Computed values

bare Ru(0001) versus amorphous TiO2 with 4.1 OH per nm², initial uptake of tricarbonyl(trimethylenemethane)ruthenium after the inhibitor trimethoxy(propyl)silane (100 Pa; a layer with a one-molecule gap in each cell wherever it stays), precursor at 10 Pa by transition-state theory on rev-vdW-DF2//r2SCAN+rVV10 (no better than guessing on published processes) (remark: this method missed its lab check on sticking probabilities; first steps on ideal surfaces, not a film's selectivity; one patch of a glass that a learned potential made; the limits are for a further step that takes 1 s or no time; this approach missed its lab check on selectivity; uptake on Ru(0001) may be too high) => lower bound on the base-10 logarithm of the uptake rate on Ru(0001) relative to TiO<sub>2</sub> at 250 °C 11.0, upper limit of log10 of the uptake rate on Ru(0001) over that on TiO<sub>2</sub> at 250 °C 13.5